Calculated properties

According to GGA-PBEsol, monoclinic Ga3P2As [Cc] has a density of 4.585 g/cm3, a nearest-neighbor distance averaged over all atoms of 2.367 Å, a lattice parameter along the a axis of 6.745 Å, a length of lattice vector b of 11.69 Å, a cell length c of 6.744 Å and an angle β between the conventional lattice vectors a and c of 109.4 deg.
At the GGA-PBE level, orthorhombic hafnium titanium vanadium selenide (HfTiV2Se8) [Cmm2] shows a density of 5.792 g/cm3, a nearest-neighbor distance averaged over all atoms of 2.485 Å, a lattice parameter along the a axis of 8.721 Å, a length of lattice vector b of 8.752 Å, a cell length c of 7.212 Å and a mean Se-site bond distance (CN = 3) of 2.550 Å.
Experiment gives La2O3 (Ia-3) a density of 5.898 g/cm³ (cubic) and a = 11.4 Å (C-type (cubic Mn2O3 type)). At the GGA-PBEsol level, cubic La2O3 shows a density of 6.030 g/cm3, a nearest-neighbor distance averaged over all atoms of 2.398 Å, a lattice parameter along the a axis of 11.28 Å and a mean La-site bond distance (CN = 6) of 2.425 Å.
At the GGA-PBEsol level, LuGa2AlO6 [R3] shows a density of 7.083 g/cm3, a nearest-neighbor distance averaged over all atoms of 1.941 Å, a lattice parameter along the a axis of 5.091 Å, a cell length c of 13.70 Å and a mean Lu-site bond distance (CN = 6) of 2.190 Å.
According to GGA-PBEsol, monoclinic AlBAs2 [Cm] has a density of 4.148 g/cm3, a nearest-neighbor distance averaged over all atoms of 2.145 Å, a lattice parameter along the a axis of 14.69 Å, a length of lattice vector b of 3.438 Å, a cell length c of 10.73 Å and an angle β between the conventional lattice vectors a and c of 123.7 deg.
At the PBE+D3(BJ) level, trigonal Al2SeS [P-3m1] shows a density of 2.984 g/cm3, a nearest-neighbor distance averaged over all atoms of 2.382 Å, a lattice parameter along the a axis of 3.637 Å, a cell length c of 16.03 Å and a mean Al-site bond distance (CN = 4) of 2.429 Å.
At the GGA-PBEsol level, trigonal tin silicide (SnSi2) [P3m1] shows a density of 3.951 g/cm3, a nearest-neighbor distance averaged over all atoms of 2.440 Å, a lattice parameter along the a axis of 4.104 Å, a cell length c of 20.15 Å and a mean Sn-site bond distance (CN = 4) of 2.586 Å.
According to r2SCAN meta-GGA, rhombohedral hafnium tantalum tungsten carbide (HfTa2WC4) [R3m] has a density of 14.29 g/cm3, a nearest-neighbor distance averaged over all atoms of 2.228 Å, a lattice parameter along the a axis of 3.167 Å, a cell length c of 30.99 Å and a mean W-site bond distance (CN = 6) of 2.206 Å.
According to GGA-PBE, cubic magnesium nickel oxide (MgNiO2) [Fd-3m] has a density of 5.032 g/cm3, a nearest-neighbor distance averaged over all atoms of 2.113 Å, a lattice parameter along the a axis of 8.468 Å and a mean Mg-site bond distance (CN = 6) of 2.109 Å.
At the rVV10 level, AuSb2GaTe5 [P-3m1] (P-3m1 order with 33% unlike pairs) shows a density of 6.992 g/cm3, a nearest-neighbor distance averaged over all atoms of 3.015 Å, a lattice parameter along the a axis of 4.333 Å and a cell length c of 33.55 Å.
According to GGA-PBEsol, CeYLu2O6 [R32] has a density of 8.140 g/cm3, a nearest-neighbor distance averaged over all atoms of 2.172 Å, a lattice parameter along the a axis of 5.824 Å, a cell length c of 14.06 Å and a mean Ce-site bond distance (CN = 3) of 2.256 Å.
According to GGA-PBE, rhombohedral AlBSb2 [R3m] has a density of 4.821 g/cm3, a nearest-neighbor distance averaged over all atoms of 2.410 Å, a lattice parameter along the a axis of 4.053 Å, a cell length c of 20.44 Å and a mean Al-site bond distance (CN = 4) of 2.616 Å.
At the GGA-PBEsol level, As3SbSeTe5 [Cm] shows a density of 6.441 g/cm3, a nearest-neighbor distance averaged over all atoms of 2.800 Å, a lattice parameter along the a axis of 19.37 Å, a length of lattice vector b of 4.059 Å, a cell length c of 7.036 Å and an angle β between the conventional lattice vectors a and c of 97.62 deg.
At the GGA-PBEsol level, Na3AsSe4 [I-43m] shows a density of 3.942 g/cm3, a nearest-neighbor distance averaged over all atoms of 2.588 Å, a lattice parameter along the a axis of 7.290 Å and a mean As-site bond distance (CN = 4) of 2.349 Å.
As measured, unstrained Co3S4 (linnaeite, spinel type, Fd-3m) has a density of 4.8772 g/cm³ (298 K, X-ray diffraction). At the GGA-PBEsol level, cubic cobalt sulfide (Co3S4) [Fd-3m] (under biaxial strain of +0.75% in the (001) plane) shows a density of 5.256 g/cm3, a nearest-neighbor distance averaged over all atoms of 2.133 Å, a minimum distance from Co to its nearest neighbors of 2.096 Å, a largest Co–ligand distance in the first coordination shell of 2.232 Å and a strain component in the direction normal to (001) of -0.788 %.
When unstrained Na2Se (Fm-3m) is measured, the density is 2.62 g/cm³ (298 K). At the GGA-PBE level, antifluorite Na2Se [Fm-3m] (-1% axial strain in the [001] direction) shows a density of 2.610 g/cm3, a nearest-neighbor distance averaged over all atoms of 2.956 Å, a minimum distance from Se to its nearest neighbors of 2.956 Å, a largest Se–ligand distance in the first coordination shell of 2.956 Å and an average transverse strain of 0.247 %.